DFT results

According to revPBE, cubic TlI (Fm-3m, no. 225) has a calculated electronic band gap of 2.5 eV. In experiments on TlI (Cmcm), the band gap is 2.8 eV.